ωB97X-D3(BJ) gives the prereaction complex for HfCl4(g) + Si(NH2)4(g) → Hf(NH2)Cl3(g) + SiCl(NH2)3(g) (singlet; second reactant: a molecular model of an amino group; surface modeled: silicon nitride) an entropy change from the isolated reactants at 298 K and 1 bar of -174.3 J/(mol K), a length of the extra hafnium-nitrogen bond connecting the two reaction partners of 2.36 Å, a Mayer bond order of the additional Hf–N bond between the two reactants of 0.43 and a net charge of the first reactant fragment from Hirshfeld population analysis of -0.43 e. ωB97X-D3(BJ) predicts that the gas-phase adduct of BCl3 with CH3OH preceding protonolysis to BCl2OCH3 and HCl (singlet state) has an entropy change from the isolated reactants at 298 K and 1 bar of -153.5 J/(mol K) and a net charge of the first reactant fragment from Hirshfeld population analysis of -0.37 e. ωB97X-D3(BJ) gives the PtCl2(CO)2·(CH3)3CNH2 adduct preceding gas-phase protolysis to Pt((CH3)3CNH)Cl(CO)2 and HCl (singlet state) an entropy change from the isolated reactants at 298 K and 1 bar of -162.4 J/(mol K) and a net charge of the first reactant fragment from Hirshfeld population analysis of -0.04 e. ωB97X-D3(BJ) gives the reactant complex of the gas-phase oxidative addition Ru(CH3)Cp(CO) + SiH2Cl2 → RuH(SiHCl2)(CH3)Cp(CO) (singlet) an entropy change from the isolated reactants at 298 K and 1 bar of -196.6 J/(mol K), a length of the extra ruthenium-chlorine bond connecting the two reaction partners of 2.39 Å, a Mayer bond order of the additional Ru–Cl bond between the two reactants of 0.72, a C–Si bond length for the shorter additional bond between the two reactants of 2.66 Å, a C–Si Mayer bond order (shorter extra bond linking the reactants) of 0.16 and a C–Si bond length for the longer additional bond between the two reactants of 2.90 Å. ωB97X-D3(BJ) predicts that the gas-phase adduct of TaCl5 with HCOOH preceding protonolysis to Ta(HCOO)Cl4 and HCl (singlet state) has an entropy change from the isolated reactants at 298 K and 1 bar of -157.4 J/(mol K) and a net charge of the first reactant fragment from Hirshfeld population analysis of -0.20 e. ωB97X-D3(BJ) gives the reactant complex of the gas-phase oxidative addition Ru(tmm)(CO)2 + SiH2Cl2 → RuH(SiHCl2)(tmm)(CO)2 (singlet; tmm: trimethylenemethane) an entropy change from the isolated reactants at 298 K and 1 bar of -166.4 J/(mol K), a length of the extra ruthenium-chlorine bond connecting the two reaction partners of 2.52 Å, a Mayer bond order of the additional Ru–Cl bond between the two reactants of 0.36 and a net charge of the first reactant fragment from Hirshfeld population analysis of -0.10 e. ωB97X-D3(BJ) predicts that the product complex of the gas-phase abstraction Rh(acac)3 + OH → Rh(CH3C(O)CHC(CH2)O)(acac)2 + H2O (doublet; acac: acetylacetonate) has an entropy change from the isolated reactants at 298 K and 1 bar of -119.6 J/(mol K), a net charge of the first reactant fragment from Hirshfeld population analysis of 0.22 e and a net spin population on the first reactant fragment of 1.00. ωB97X-D3(BJ) gives the product-side complex on the gas-phase silylation pathway from InF3 + Si2H6 to In(SiH3)F2 + SiH3F (singlet state) an entropy change from the isolated reactants at 298 K and 1 bar of -127.4 J/(mol K) and a net charge of the first reactant fragment from Hirshfeld population analysis of -0.27 e. ωB97X-D3(BJ) gives an intermediate of the gas-phase reaction Hf(N(CH3)2)3Cp + cyclo[OSiH2OSiH2] → Hf(OSiH2OSiH2N(CH3)2)(N(CH3)2)2Cp (singlet, with both the old and the new bonds; second reactant: a molecular model of a siloxane ring of two Si; surface modeled: silica) an entropy change from the isolated reactants at 298 K and 1 bar of -214.5 J/(mol K) and a net charge of the first reactant fragment from Hirshfeld population analysis of 0.20 e. ωB97X-D3(BJ) predicts that the product complex of the gas-phase silylation Ru(Me-amd)2(CO)2 + Si2H6 → Ru(Me-amd)(SiH3)(CO)2 + SiH3N(C(CH3)(NCH3))(CH3) (singlet; Me-amd: N,N'-dimethylacetamidinate) has an entropy change from the isolated reactants at 298 K and 1 bar of -199.8 J/(mol K) and a net charge of the first reactant fragment from Hirshfeld population analysis of 0.10 e. ωB97X-D3(BJ) gives an intermediate of the gas-phase ligand exchange Co(acac)2 + AlH3 → CoH(acac) + AlH2(acac) (quartet, with both the old and the new bonds; acac: acetylacetonate) an entropy change from the isolated reactants at 298 K and 1 bar of -135.3 J/(mol K), a length of the extra cobalt-aluminum bond connecting the two reaction partners of 2.75 Å, a Mayer bond order of the additional Co–Al bond between the two reactants of 0.24, a net charge of the first reactant fragment from Hirshfeld population analysis of 0.14 e and a net spin population on the first reactant fragment of 2.93. ωB97X-D3(BJ) gives the reactant complex of the gas-phase ligand exchange VOCl3 + AlH3 → VH(O)Cl2 + AlH2Cl (singlet) an entropy change from the isolated reactants at 298 K and 1 bar of -149.3 J/(mol K), a length of the extra vanadium-aluminum bond connecting the two reaction partners of 2.68 Å, a Mayer bond order of the additional V–Al bond between the two reactants of 0.28, a length of the extra oxygen-aluminum bond connecting the two reaction partners of 1.89 Å, a Mayer bond order of the additional O–Al bond between the two reactants of 0.59 and a net charge of the first reactant fragment from Hirshfeld population analysis of -0.10 e.